DFT results

compound & symmetry & case & functional & remark & result \\
\hline
trigonal ordered In$_{0.5}$Al$_{0.5}$P & P3m1 & (11-20)-plane biaxial strain: +1% & GFN1-xTB (tight binding) & - & elastic strain energy 1.854 meV atom⁻¹; mean in-plane stress (negative in compression) 1.250 GPa \\
Rb2MnSn2O6 & C2221 & - & PBE+U & - & largest atomic spin magnetic moment 4.570 μ_B \\
monoclinic TiSi$_{2}$O$_{6}$ & C2 & ε = +2% along [010], all other strain components zero & DFT (r2SCAN) & - & harmonic mean of the directional hole effective masses 2.793 m₀; elastic strain energy 0.599 meV atom⁻¹; σ$_{uniaxial}$ (tensile > 0) 1.143 GPa \\
Ag & Fm-3m & - & DFT-PBEsol & - & mean magnitude of the group velocity on the Fermi surface 14.11 10⁵ m/s \\
zinc blende Si$_{0.5}$Ge$_{0.5}$ & - & (001)-plane biaxial strain: -2.25% & DFT (r2SCAN) & - & V/N 21 Å³ per atom \\
KAuS & Cmcm & -1.6% uniaxial strain along [001] & DFT-PBEsol & - & lowest zone-center optical phonon frequency (negative if imaginary) 42.58 cm-1 \\
tetragonal ordered Ba$_{0.5}$Sr$_{0.5}$HfO$_{3}$ & P4/mmm & +1.6% (110) biaxial strain, out-of-plane dimension fixed & DFT-PBE & doubtful & harmonic mean of the directional hole effective masses 1.192 m₀ \\
tetragonal Sr$_{2}$CaTi$_{2}$O$_{7}$ & I4mm & [001]–[110] shear strain: +2.25% & rigid-ion Morse (force field) & - & elastic strain energy 1.319 meV atom⁻¹; tangential stress 1.484 GPa \\